Relaxed structures from a DFT study of these cases:
- an N dangling bond (backed by two Ga and one Al) with added F near the interface of SiO2 on the polar faces of Al0.25Ga0.75N
- an N dangling bond (backed by two Ga and one Al) near the interface of SiO2 on the polar faces of Al0.25Ga0.75N

They can include metastable forms and reference structures, such as a clean host or a free molecule. Learned potentials proposed many of the starting structures, and made any amorphous part.

A periodic cell (Al20FGa59H5N75O73Si33, charge -1, net moment 1 μB), relaxed in r2SCAN:
266
Lattice="11.4786 0 0 -0.4415 11.4701 0 0.8757 -0.6175 24.9292" pbc="T T T"
H 4.265 2.667 0.008
N 8.505 7.19 0.494
N 2.28 8.85 0.465
N 4.632 11.044 0.606
N 9.387 4.16 0.693
N 6.219 4.9 0.729
N 3.286 5.73 0.699
N 0.172 6.445 0.689
N 5.437 7.943 0.707
N 1.888 0.402 0.916
N 7.24 1.902 0.88
N 10.752 9.573 0.866
N 7.79 10.329 0.851
N 10.366 1.122 0.958
N 4.181 2.632 1.023
N 0.995 3.381 1.105
Ga 8.009 5.415 1.234
Ga 1.944 7.015 1.236
Ga 10.309 7.712 1.221
Ga 4.092 9.283 1.212
Ga 2.813 3.955 1.295
Ga 11.135 4.721 1.321
Al 4.988 6.18 1.349
Ga 7.216 8.52 1.309
Al 1.051 10.057 1.311
Ga 6.794 0.084 1.352
Ga 3.759 0.814 1.351
Ga 9.019 2.396 1.418
Al 0.584 1.614 1.497
Ga 5.93 3.176 1.501
Al 9.48 10.849 1.456
N 8.03 5.45 3.239
N 10.277 7.719 3.215
N 4.106 9.22 3.234
N 1.1 9.973 3.228
N 6.777 0.085 3.313
N 3.728 0.834 3.326
N 2.818 3.985 3.343
N 11.16 4.697 3.296
N 5.006 6.216 3.273
N 1.973 7.009 3.257
N 7.163 8.485 3.268
N 9.442 10.788 3.332
N 0.62 1.615 3.366
N 8.976 2.403 3.367
N 5.923 3.207 3.425
Ga 1.954 0.313 3.899
Ga 10.317 1.117 3.947
Ga 4.12 2.657 3.924
Ga 1.046 3.435 3.912
Ga 9.387 4.213 3.921
Al 6.316 4.979 3.914
Al 3.259 5.731 3.88
Ga 0.173 6.483 3.865
Ga 8.517 7.219 3.885
Al 5.423 7.979 3.857
Al 2.385 8.746 3.884
Ga 10.781 9.493 3.87
Ga 7.659 10.268 3.922
Ga 4.579 11.007 3.927
Ga 7.209 1.872 3.971
N 1.94 0.332 5.848
N 6.327 4.973 5.82
N 3.233 5.752 5.806
N 5.417 8.022 5.782
N 2.407 8.733 5.822
N 10.775 9.507 5.825
N 10.315 1.107 5.885
N 7.192 1.833 5.915
N 4.118 2.644 5.885
N 0.995 3.441 5.869
N 9.44 4.213 5.878
N 0.187 6.449 5.855
N 8.525 7.242 5.85
N 7.624 10.305 5.888
N 4.604 11 5.902
Ga 2.781 3.953 6.438
Al 11.186 4.691 6.443
Al 1.93 6.975 6.415
Al 6.767 0.083 6.489
Ga 3.705 0.838 6.475
Ga 0.618 1.624 6.466
Ga 8.979 2.397 6.458
Ga 5.896 3.185 6.48
Ga 8.08 5.462 6.514
Ga 5.008 6.242 6.492
Ga 10.305 7.735 6.457
Ga 7.176 8.5 6.493
Al 4.144 9.248 6.452
Ga 1.058 10.023 6.459
Ga 9.431 10.774 6.454
N 11.185 4.662 8.337
N 1.931 6.954 8.327
N 6.764 0.102 8.391
N 3.675 0.88 8.441
N 0.651 1.574 8.42
N 8.977 2.382 8.383
N 5.867 3.224 8.446
N 2.811 3.913 8.388
N 10.278 7.765 8.412
N 4.181 9.225 8.373
N 1.069 10.087 8.432
N 9.44 10.761 8.397
N 8.037 5.441 8.475
N 5.062 6.241 8.501
N 7.135 8.475 8.469
Al 4.118 2.672 8.937
Ga 0.119 6.456 8.937
Ga 2.383 8.753 8.915
Al 1.958 0.365 9.044
Ga 10.312 1.1 8.971
Ga 7.208 1.906 9.024
Ga 1.034 3.387 9.032
Ga 9.419 4.162 9.017
Ga 3.277 5.676 9.025
Ga 7.659 10.275 9.005
Ga 4.562 11.037 9.026
Al 6.321 4.946 9.131
Ga 8.516 7.236 9.106
Ga 10.78 9.529 9.074
Al 5.424 8 9.151
N 4.086 2.722 10.779
N 10.3 1.115 10.881
N 9.435 4.098 10.933
N 0.154 6.482 10.867
N 2.363 8.68 10.857
N 7.693 10.284 10.929
N 1.989 0.384 11.002
N 7.255 1.91 10.98
N 0.993 3.302 10.985
N 3.205 5.714 11.02
N 4.533 11.016 11.022
N 6.316 4.926 11.099
N 8.537 7.239 11.053
N 10.828 9.571 11.081
Al 1.877 6.946 11.177
N 5.344 8.072 11.152
Ga 6.793 0.108 11.528
Ga 3.802 0.994 11.5
Ga 11.2 4.667 11.52
Ga 9.435 10.826 11.527
Al 0.549 1.534 11.564
Al 9.02 2.363 11.559
Ga 5.819 3.076 11.579
Ga 1.179 10.044 11.569
Ga 2.749 3.885 11.654
Ga 8.161 5.401 11.66
Ga 10.334 7.733 11.744
Ga 7.219 8.534 11.695
Al 3.944 9.329 11.66
Ga 4.974 6.207 11.801
O 5.068 1.97 13.036
O 2.677 9.744 13.111
O 11.707 0.946 13.184
H 2.797 3.777 13.174
O 6.939 -0.068 13.301
O 9.304 2.123 13.254
O 11.387 5.129 13.263
H 10.541 7.846 13.259
O 8.69 5.246 13.38
O 7.515 8.909 13.468
O 4.984 6.02 13.631
O 9.079 11.029 13.764
Si 10.29 1.072 13.966
Si 7.492 10.404 14.055
Si 10.081 5.228 14.188
Si 5.2 2.262 14.646
O 3.272 7.687 14.612
Si 2.998 9.269 14.681
O 6.378 3.403 14.77
O 4.384 10.037 14.927
Si 4.136 6.348 14.963
O 3.726 2.71 15.147
O 10.151 3.994 15.225
O 10.092 6.543 15.173
O 2.991 5.223 15.25
O 10.624 1.452 15.501
O 5.601 1.01 15.575
O 6.905 10.467 15.576
O 1.15 3.231 15.691
Si 2.687 3.74 15.832
O 1.873 9.528 15.812
O 7.746 5.581 15.886
Si 5.359 10.909 15.878
Si 11.063 2.947 16.017
Si 7.116 4.067 16.064
O 5.037 6.582 16.332
Si 8.94 6.661 16.285
O 8.626 8.259 16.511
O 10.91 9.647 16.643
O 8.129 3.002 16.739
O 5.915 4.267 17.14
Si 0.957 9.377 17.162
Si 9.461 9.386 17.347
O 2.977 3.769 17.398
O 4.861 10.562 17.368
O 10.616 3.057 17.582
O 8.607 10.742 17.624
Si 5.576 5.762 17.666
O 9.457 6.171 17.74
O 1.054 7.916 17.902
Si 9.059 2.962 18.081
O 1.436 10.522 18.226
O 6.91 6.28 18.482
O 4.375 5.632 18.725
Si 3.123 4.597 18.761
O 9.856 8.897 18.843
Si 5.355 -0.464 18.928
O 8.872 1.582 18.876
Si 8.419 5.78 18.927
Si 8.462 0.03 18.96
O 1.812 5.526 18.956
O 4.479 0.889 19.134
O 8.566 4.165 19.064
O 6.889 -0.077 19.157
Si 1.37 7.05 19.271
Si 1.673 -0.383 19.751
O 3.388 3.421 19.819
O 4.435 9.726 19.819
O 2.081 1.168 19.95
O 2.596 7.806 19.993
Si 3.564 1.843 20.103
O 11.168 10.874 20.141
Si 9.943 9.832 20.179
O 8.896 6.503 20.282
O 11.564 6.871 20.261
O 8.641 10.767 20.266
Si 3.244 9.089 20.735
O 2.114 10.248 20.806
Si 10.183 7.12 21.062
O 10.059 8.716 21.315
O 4.277 1.857 21.539
O 5.84 -0.207 22.084
O 3.595 8.629 22.252
Si 5.231 1.173 22.631
O 10.097 6.457 22.56
O 5.502 4.44 22.934
O 2.766 5.133 22.957
O 6.152 8.633 23.168
O 11.486 4.303 23.315
O 1.377 7.455 23.332
O 10.223 1.927 23.385
O 6.378 2.008 23.411
O 8.784 4.099 23.378
O 7.426 6.293 23.419
Ga 6.013 10.37 23.527
O 8.199 -0.548 23.588
O 1.582 0.93 23.588
Ga 1.193 5.637 23.629
O 4.667 6.595 23.643
Si 2.648 8.391 23.576
O 8.78 8.363 23.561
O 10.345 10.39 23.611
Ga 6.992 3.792 23.672
Si 4.169 4.934 23.714
Si 8.968 6.778 23.687
O 2.005 9.9 23.686
O 4.183 0.563 23.775
Si 10.214 3.474 23.8
Si 6.122 7.219 23.846
Ga 11.311 0.62 23.91
Si 8.88 9.886 24.007
Si 2.735 -0.04 24.088
F 3.7 3.246 24.104
H 8.078 1.268 24.783
H 11.594 9.038 24.772

A periodic cell (Al20FGa59H5N75O73Si33, net moment 2 μB), relaxed in r2SCAN:
266
Lattice="11.4786 0 0 -0.4415 11.4701 0 0.8757 -0.6175 24.9292" pbc="T T T"
N 2.278 8.839 0.41
N 8.52 7.201 0.5
N 4.634 11.056 0.595
N 9.39 4.163 0.685
N 6.229 4.918 0.709
N 3.275 5.719 0.683
N 0.154 6.458 0.691
N 5.442 7.942 0.687
N 7.796 10.333 0.846
N 1.898 0.41 0.905
N 7.237 1.91 0.862
N 10.76 9.585 0.868
N 10.368 1.125 0.952
N 4.17 2.66 1.003
N 1.006 3.391 1.093
Ga 1.921 7.024 1.236
Ga 4.09 9.294 1.195
Ga 11.137 4.725 1.323
Ga 8.032 5.427 1.252
Al 4.987 6.188 1.349
Ga 10.312 7.731 1.252
Ga 7.228 8.528 1.32
Al 1.059 10.064 1.309
Ga 6.8 0.088 1.355
Ga 3.763 0.83 1.354
Ga 9.022 2.398 1.42
Ga 2.808 3.96 1.379
Al 0.586 1.621 1.492
Ga 5.929 3.181 1.49
Al 9.485 10.857 1.464
N 8.032 5.457 3.236
N 1.976 7.013 3.241
N 10.28 7.727 3.226
N 4.107 9.223 3.21
N 1.108 9.979 3.218
N 6.78 0.092 3.305
N 3.734 0.845 3.317
N 11.164 4.701 3.291
N 5.005 6.219 3.258
N 7.163 8.489 3.264
N 9.445 10.794 3.332
N 0.624 1.622 3.358
N 8.978 2.408 3.361
N 5.924 3.216 3.405
N 2.821 3.994 3.359
Ga 1.958 0.32 3.902
Ga 4.13 2.659 3.941
Ga 1.039 3.436 3.931
Ga 9.39 4.215 3.929
Al 6.317 4.984 3.919
Al 3.262 5.745 3.897
Ga 0.173 6.487 3.876
Ga 8.519 7.227 3.898
Al 5.424 7.986 3.858
Al 2.389 8.752 3.883
Ga 10.787 9.503 3.881
Ga 7.662 10.276 3.931
Ga 4.582 11.012 3.927
Ga 10.32 1.123 3.953
Ga 7.212 1.879 3.974
N 1.944 0.337 5.843
N 6.328 4.977 5.817
N 3.236 5.758 5.807
N 5.418 8.026 5.775
N 2.41 8.736 5.814
N 10.78 9.513 5.827
N 10.318 1.113 5.884
N 7.193 1.839 5.909
N 4.122 2.65 5.887
N 0.997 3.445 5.874
N 9.443 4.217 5.877
N 0.191 6.452 5.853
N 8.527 7.247 5.852
N 7.626 10.309 5.886
N 4.606 11.003 5.893
Al 1.932 6.981 6.425
Al 6.769 0.088 6.493
Ga 3.708 0.841 6.483
Ga 0.621 1.626 6.478
Ga 8.982 2.401 6.466
Ga 5.9 3.19 6.493
Ga 2.784 3.958 6.452
Al 11.188 4.696 6.454
Ga 8.082 5.465 6.523
Ga 5.011 6.247 6.503
Ga 10.308 7.741 6.466
Ga 7.177 8.505 6.502
Al 4.146 9.252 6.457
Ga 1.063 10.028 6.467
Ga 9.435 10.779 6.462
N 11.187 4.666 8.342
N 1.933 6.958 8.328
N 6.765 0.106 8.39
N 3.678 0.884 8.441
N 0.655 1.576 8.424
N 8.98 2.384 8.386
N 5.87 3.226 8.449
N 2.814 3.916 8.392
N 10.282 7.768 8.415
N 4.183 9.228 8.372
N 1.073 10.091 8.433
N 9.443 10.764 8.399
N 8.039 5.443 8.476
N 5.064 6.244 8.502
N 7.137 8.478 8.469
Al 4.12 2.674 8.947
Ga 0.123 6.46 8.949
Ga 2.386 8.755 8.924
Ga 10.314 1.102 8.981
Ga 7.211 1.907 9.033
Ga 1.036 3.39 9.042
Ga 9.421 4.165 9.026
Ga 3.278 5.681 9.035
Ga 7.662 10.279 9.012
Ga 4.565 11.04 9.035
Al 1.963 0.368 9.055
Al 6.323 4.949 9.14
Ga 8.519 7.238 9.112
Ga 10.783 9.534 9.084
Al 5.426 8.004 9.158
N 4.09 2.724 10.785
N 10.303 1.115 10.887
N 9.437 4.099 10.938
N 0.158 6.484 10.875
N 2.365 8.682 10.86
N 7.696 10.285 10.932
N 1.996 0.386 11.009
N 7.257 1.91 10.985
N 0.996 3.304 10.991
N 3.207 5.717 11.024
N 4.535 11.017 11.024
N 6.318 4.927 11.103
N 8.54 7.239 11.055
N 10.831 9.573 11.086
Al 1.88 6.949 11.194
N 5.347 8.072 11.152
Ga 6.796 0.107 11.533
Ga 3.81 0.998 11.52
Ga 11.202 4.668 11.529
Ga 9.437 10.827 11.543
Al 0.553 1.534 11.572
Al 9.023 2.364 11.566
Ga 5.822 3.076 11.586
Ga 1.182 10.047 11.578
Ga 2.752 3.887 11.66
Ga 8.163 5.402 11.669
Ga 7.221 8.533 11.696
Al 3.948 9.33 11.665
Ga 4.978 6.208 11.808
Ga 10.335 7.734 11.753
O 5.068 1.951 13.036
O 2.685 9.736 13.113
O 11.709 0.941 13.188
H 2.803 3.78 13.179
O 6.936 -0.077 13.306
O 9.306 2.12 13.26
O 11.384 5.129 13.271
H 10.539 7.847 13.267
O 8.687 5.242 13.387
O 7.519 8.902 13.468
O 4.989 6.021 13.636
O 9.08 11.024 13.755
Si 10.291 1.067 13.97
Si 7.494 10.396 14.055
Si 10.077 5.222 14.197
Si 5.197 2.24 14.65
O 3.264 7.672 14.625
Si 2.996 9.256 14.684
O 6.375 3.381 14.779
O 4.385 10.014 14.94
Si 4.138 6.338 14.969
O 3.719 2.686 15.136
O 10.147 3.985 15.231
O 2.998 5.207 15.249
O 10.087 6.535 15.186
O 10.621 1.442 15.506
O 5.593 0.989 15.583
O 6.911 10.456 15.577
O 1.147 3.222 15.687
Si 2.686 3.722 15.82
O 1.855 9.523 15.799
O 7.745 5.558 15.901
Si 5.364 10.889 15.882
Si 11.061 2.938 16.019
Si 7.114 4.043 16.074
O 5.039 6.565 16.341
Si 8.933 6.644 16.296
O 8.604 8.239 16.522
O 10.884 9.636 16.64
O 8.128 2.978 16.75
Si 0.935 9.364 17.141
O 5.916 4.246 17.152
Si 9.439 9.369 17.35
O 2.985 3.743 17.387
O 4.879 10.532 17.377
O 10.619 3.046 17.587
O 8.583 10.722 17.639
Si 5.578 5.743 17.672
O 9.455 6.162 17.755
O 1.037 7.901 17.878
Si 9.063 2.943 18.087
O 1.417 10.498 18.217
O 6.908 6.257 18.505
Si 3.114 4.584 18.739
O 4.372 5.611 18.73
O 9.842 8.877 18.846
O 8.883 1.565 18.89
O 1.802 5.513 18.927
Si 8.421 5.758 18.937
Si 4.911 10.997 18.928
Si 8.45 0.021 18.971
O 4.454 0.871 19.112
O 8.569 4.144 19.074
O 6.875 -0.059 19.182
Si 1.367 7.037 19.238
Si 1.652 -0.408 19.737
O 3.355 3.411 19.812
O 4.441 9.728 19.849
O 2.052 1.146 19.93
O 2.603 7.79 19.955
Si 3.528 1.828 20.06
O 11.152 10.854 20.146
Si 9.926 9.816 20.177
O 8.908 6.466 20.306
O 11.578 6.869 20.256
O 8.622 10.747 20.278
Si 3.23 9.067 20.716
O 2.1 10.225 20.794
Si 10.198 7.111 21.051
O 10.046 8.701 21.319
O 4.235 1.843 21.506
O 5.887 -0.155 22.11
O 3.547 8.576 22.248
Si 5.205 1.205 22.596
O 10.152 6.468 22.575
O 5.483 4.436 22.908
O 2.733 5.262 23.026
O 6.093 8.621 23.165
O 6.3 2.179 23.314
O 8.839 4.111 23.335
O 11.526 4.273 23.311
O 1.271 7.519 23.339
O 10.217 1.912 23.391
O 7.484 6.257 23.409
O 4.862 6.409 23.514
Si 2.564 8.434 23.55
Ga 6.013 10.37 23.535
O 8.199 -0.554 23.585
O 1.583 0.979 23.61
Ga 1.107 5.701 23.634
O 8.74 8.358 23.559
O 1.988 9.954 23.648
O 10.351 10.378 23.602
Ga 7.085 3.865 23.701
Si 9.022 6.785 23.694
O 4.188 0.601 23.766
Si 10.246 3.459 23.796
Si 4.083 4.893 23.775
Si 6.208 7.216 23.841
Ga 11.316 0.609 23.906
F 3.7 3.259 23.997
Si 8.885 9.885 24.004
Si 2.738 -0.001 24.086
H 8.11 1.262 24.766
H 11.589 9.037 24.773
H 5.095 2.087 24.918

A periodic cell (Al20FGa59H5N75O73Si33), relaxed in r2SCAN:
266
Lattice="11.4786 0 0 -0.4415 11.4701 0 0.8757 -0.6175 24.9292" pbc="T T T"
N 8.504 7.169 0.489
N 2.321 8.802 0.462
N 4.617 11.061 0.589
N 9.412 4.153 0.68
N 6.24 4.888 0.744
N 3.287 5.699 0.694
N 0.172 6.428 0.697
N 5.438 7.932 0.695
N 1.863 0.432 0.837
N 10.761 9.555 0.83
N 7.781 10.321 0.848
N 10.392 1.133 0.905
N 7.233 1.899 0.864
N 4.134 2.695 0.954
N 1.044 3.403 1.016
Ga 8.031 5.401 1.248
Ga 10.306 7.706 1.222
Ga 4.102 9.292 1.223
Al 1.064 10.06 1.24
Ga 3.733 0.848 1.296
Ga 1.928 7.016 1.272
Ga 7.232 8.509 1.313
Ga 6.79 0.081 1.351
Ga 9.026 2.385 1.394
Ga 11.123 4.728 1.376
Al 5.019 6.172 1.365
Al 9.492 10.851 1.415
Al 0.588 1.613 1.5
Ga 5.918 3.162 1.496
Ga 2.84 3.991 1.482
N 8.042 5.446 3.241
N 10.287 7.719 3.207
N 4.117 9.225 3.225
N 1.113 9.985 3.179
N 6.781 0.087 3.302
N 3.729 0.854 3.278
N 0.632 1.638 3.349
N 8.985 2.402 3.343
N 11.174 4.692 3.312
N 5.01 6.218 3.273
N 1.982 7.007 3.262
N 7.172 8.481 3.262
N 9.454 10.797 3.296
N 5.918 3.203 3.41
N 2.827 4.001 3.402
Ga 1.962 0.317 3.885
Ga 10.324 1.118 3.941
Ga 9.391 4.205 3.935
Al 6.325 4.976 3.919
Al 3.275 5.757 3.93
Ga 0.174 6.488 3.888
Ga 8.527 7.22 3.893
Al 5.434 7.988 3.866
Al 2.389 8.762 3.876
Ga 10.794 9.504 3.851
Ga 7.672 10.274 3.912
Ga 4.58 11.021 3.916
Ga 7.22 1.872 3.966
Ga 4.138 2.644 3.959
Ga 1.04 3.435 3.967
N 1.949 0.339 5.829
N 6.333 4.975 5.817
N 3.243 5.763 5.827
N 8.535 7.247 5.848
N 5.424 8.028 5.78
N 2.412 8.741 5.808
N 10.785 9.515 5.805
N 10.326 1.112 5.872
N 7.201 1.84 5.904
N 4.126 2.647 5.896
N 1.004 3.446 5.892
N 9.449 4.214 5.88
N 0.196 6.455 5.859
N 7.634 10.311 5.872
N 4.608 11.01 5.885
Al 1.936 6.989 6.43
Al 6.775 0.088 6.484
Ga 3.71 0.839 6.487
Ga 0.626 1.621 6.48
Ga 8.989 2.398 6.465
Ga 5.91 3.189 6.494
Ga 2.793 3.961 6.464
Al 11.191 4.7 6.462
Ga 8.088 5.466 6.521
Ga 5.023 6.251 6.511
Ga 10.313 7.748 6.462
Ga 7.186 8.508 6.497
Al 4.15 9.257 6.452
Ga 1.065 10.031 6.46
Ga 9.441 10.779 6.452
N 11.193 4.672 8.346
N 1.939 6.966 8.331
N 6.771 0.109 8.383
N 3.682 0.887 8.441
N 0.661 1.578 8.423
N 8.987 2.386 8.383
N 5.876 3.23 8.448
N 2.821 3.922 8.399
N 10.288 7.775 8.411
N 4.188 9.234 8.368
N 1.077 10.097 8.427
N 9.451 10.768 8.39
N 8.045 5.447 8.475
N 5.071 6.249 8.505
N 7.144 8.483 8.464
Al 4.127 2.678 8.947
Ga 0.128 6.468 8.95
Ga 2.391 8.763 8.927
Ga 10.32 1.103 8.981
Ga 7.217 1.91 9.03
Ga 1.041 3.393 9.044
Ga 9.426 4.168 9.026
Ga 3.283 5.688 9.038
Ga 7.669 10.284 9.007
Ga 4.571 11.044 9.033
Al 1.968 0.371 9.058
Al 6.33 4.953 9.141
Ga 8.526 7.244 9.109
Ga 10.79 9.54 9.084
Al 5.432 8.011 9.156
N 4.096 2.73 10.783
N 10.31 1.121 10.885
N 9.443 4.105 10.937
N 0.163 6.492 10.874
N 2.372 8.69 10.863
N 7.704 10.292 10.925
N 2.002 0.393 11.008
N 7.264 1.917 10.981
N 1.002 3.311 10.989
N 3.212 5.724 11.025
N 4.542 11.026 11.023
N 6.325 4.934 11.102
N 8.547 7.246 11.051
N 5.353 8.082 11.15
N 10.839 9.581 11.085
Al 1.885 6.956 11.197
Ga 6.804 0.114 11.528
Ga 3.816 1.006 11.521
Ga 11.207 4.675 11.527
Ga 9.444 10.833 11.545
Al 0.56 1.541 11.571
Al 9.03 2.37 11.564
Ga 5.829 3.084 11.584
Ga 1.19 10.056 11.591
Ga 2.758 3.893 11.659
Ga 8.17 5.41 11.666
Ga 7.228 8.541 11.692
Al 3.954 9.34 11.664
Ga 4.983 6.217 11.805
Ga 10.341 7.743 11.751
O 5.072 1.967 13.033
O 2.671 9.764 13.113
O 11.72 0.954 13.188
H 2.809 3.785 13.178
O 6.953 -0.064 13.298
O 9.314 2.13 13.257
O 11.396 5.14 13.267
H 10.544 7.858 13.265
O 8.699 5.256 13.382
O 7.532 8.912 13.462
O 4.989 6.036 13.632
O 9.095 11.033 13.747
Si 10.302 1.079 13.968
Si 7.508 10.407 14.049
Si 10.089 5.237 14.193
Si 5.204 2.269 14.644
O 3.263 7.698 14.601
Si 3.003 9.283 14.683
O 6.381 3.412 14.76
O 4.401 10.038 14.905
Si 4.131 6.362 14.959
O 3.73 2.715 15.141
O 10.154 3.999 15.225
O 2.991 5.231 15.24
O 10.101 6.551 15.178
O 10.627 1.455 15.504
O 5.611 1.015 15.566
O 6.924 10.474 15.569
O 1.151 3.235 15.683
Si 2.686 3.747 15.819
O 1.894 9.551 15.828
O 7.748 5.596 15.884
Si 5.376 10.913 15.857
Si 11.065 2.953 16.017
Si 7.116 4.081 16.056
O 5.028 6.599 16.33
Si 8.946 6.672 16.285
O 8.64 8.271 16.514
O 10.924 9.666 16.647
O 8.127 3.015 16.735
O 5.91 4.281 17.127
Si 0.968 9.39 17.169
Si 9.474 9.398 17.349
O 4.879 10.56 17.345
O 2.975 3.777 17.386
O 10.615 3.065 17.581
O 8.615 10.75 17.626
Si 5.571 5.774 17.656
O 9.456 6.181 17.743
O 1.058 7.92 17.894
Si 9.056 2.972 18.075
O 1.442 10.516 18.257
O 6.903 6.287 18.481
Si 3.118 4.606 18.744
O 4.37 5.64 18.719
O 9.874 8.913 18.848
Si 5.365 -0.463 18.9
O 8.866 1.594 18.874
Si 8.412 5.785 18.92
Si 8.468 0.04 18.957
O 1.806 5.529 18.96
O 4.484 0.888 19.105
O 8.56 4.171 19.063
O 6.894 -0.078 19.162
Si 1.365 7.056 19.261
Si 1.689 -0.385 19.782
O 3.384 3.429 19.806
O 4.444 9.72 19.783
O 2.103 1.166 19.971
O 2.593 7.805 19.991
Si 3.583 1.851 20.073
Si 9.949 9.842 20.187
O 11.189 10.866 20.189
O 8.885 6.504 20.283
O 11.559 6.888 20.257
O 8.654 10.788 20.267
Si 3.267 9.086 20.709
O 2.148 10.248 20.832
Si 10.173 7.127 21.049
O 10.032 8.719 21.325
O 4.352 1.898 21.489
O 5.785 -0.259 22.079
O 3.657 8.606 22.217
Si 5.247 1.16 22.588
O 10.097 6.461 22.554
O 5.363 4.192 23.21
O 2.792 4.848 23.18
O 6.166 8.647 23.163
O 1.527 0.67 23.273
O 11.457 4.313 23.252
O 1.53 7.329 23.269
O 6.445 1.931 23.372
O 10.224 1.913 23.381
O 8.782 4.088 23.384
O 7.409 6.248 23.401
Si 2.741 8.327 23.548
Ga 6.014 10.383 23.526
O 8.202 -0.557 23.574
O 4.709 6.628 23.56
O 8.728 8.323 23.579
O 10.329 10.332 23.636
O 4.129 0.658 23.728
Ga 7.021 3.71 23.72
Ga 1.202 5.565 23.655
Si 8.965 6.74 23.677
O 2.095 9.812 23.723
Ga 11.308 0.576 23.838
Si 10.223 3.461 23.784
Si 4.213 5.091 23.805
Si 6.178 7.248 23.846
Si 2.72 -0.078 23.986
Si 8.856 9.853 24.005
F 2.049 2.772 24.492
H 11.579 9.02 24.736
H 8.069 1.25 24.768
H 5.082 2.136 24.868
